First-principles data

HSE06-D3(BJ)//r2SCAN+rVV10 with a ωB97M-V cluster correction gives the reaction Si4H10(g) → Si2H5* + Si2H5* (dissociative adsorption) at two bonded surface atoms (bare Si and bare Si) on Si(110) surface with its remaining dangling bonds terminated by H (1.25 nm² cell) (remark: r2SCAN+rVV10 missed its lab check on barriers; a lower path may exist; crowded by its periodic images) a surface reaction barrier from the adsorbed reactant, E_act of 0.73 eV, a saddle-point energy relative to the separated reactants of -0.14 eV, a backward reaction barrier of 2.65 eV and a maximum uphill energy along the reaction pathway, from any state to any later one of 0.73 eV.

optB88-vdW//r2SCAN+rVV10 gives the reaction BuCHCH2 → C6H11* + H* (by C-H scission, on the surface's metal atoms; BuCHCH2 = 1-hexene) on clean TiN(100) (1.16 nm² cell) (remark: r2SCAN+rVV10 missed its lab check on barriers; crowded by its periodic images) an ETS − EIS, with the adsorbed state as initial state (IS) of 1.38 eV.